Computed values

[DFT-r2SCAN] Al2PtCo (No. 4): D(E) averaged from about 0.4 eV below to about 0.4 eV above EF = 0.289 states/eV per atom, near-EF spin polarization = -20.63 %, max. atomic spin moment ms = 1.177 μ_B
[DFT-PBEsol] Zn3MgCa4Ge4 (No. 44): D(E) averaged from about 0.4 eV below to about 0.4 eV above EF = 0.198 states/eV per atom
[SCAN] NbHf3O8 (No. 115): D(E) averaged from about 0.4 eV below to about 0.4 eV above EF = 0.293 states/eV per atom
[DFT-PBEsol] NiCo3Zr4Si4 (No. 6), [010]–[001] shear strain: +1.5%: D(E) averaged from about 0.4 eV below to about 0.4 eV above EF = 0.705 states/eV per atom, strain energy = 1.274 meV atom⁻¹, shear stress = 1.878 GPa